vdW-DF2 run on Ru2CoCuAl2 (space group P4/mmm) (remark: doubtful: it includes the strain energy of another functional's geometry) finished: formation energy = -0.20 eV/atom
BEEF-vdW run on B11 TiAu (space group P4/nmm), Pt substituting for Ti, 1 in 16 finished: density of states within about 0.4 eV of the Fermi level = 0.722 states/eV per atom
SOGGA run on BaAuGe (space group P213), Cd substituting for Au, 1 in 8 finished: density of states within about 0.4 eV of the Fermi level = 0.485 states/eV per atom
PBEsol run on Al3Cr2 (space group P4132), (001) surface plane, 6.5-Å-thick slab (remark: doubtful) finished: work function = 4.36 eV
HSE06+D3(BJ) run on ScSb3S6 (space group P21/m), substitutional P impurity at the S site (P_S) (site 4 of 6), 1 in every 24 substituted finished: theoretical widest gap near the Fermi level = 0.978 eV, theoretical gap between filled and empty levels = 0.000 eV
HSE06 run on LiAlSi2O6 (space group C222), neutral O vacancy (2-fold site), 40-atom cell finished: theoretical widest gap near the Fermi level = 6.130 eV, theoretical gap between filled and empty levels = 6.130 eV
HSE06 run on Ir2Si (space group Pnma) finished: density of states within about 0.4 eV of the Fermi level = 0.338 states/eV per atom
MACE-MPA-0 (machine-learned potential) run on RhNbTaTi (space group F-43m) finished: shear modulus (Hill average) = 65.19 GPa, Young's modulus (Hill average) = 179.6 GPa, elastic constant C11 = 385.0 GPa, elastic constant C12 = 172.8 GPa, elastic constant C44 = 46.55 GPa, Poisson's ratio (Hill average) = 0.377